Simulation summary

PW91 gives a neutral Si-on-Ge antisite in WMoGeSi3 (space group P4mm) (24-atom cell, from the pure elements) (remark: doubtful: it includes the strain energy of another functional's geometry) an energy of formation of -0.73 eV.

PBE gives a neutral Cu vacancy (V_Cu) in YCu4Al8 (space group Immm) (26-atom cell, from the pure elements) (remark: doubtful: it includes the strain energy of another functional's geometry) an energy of formation of 0.81 eV.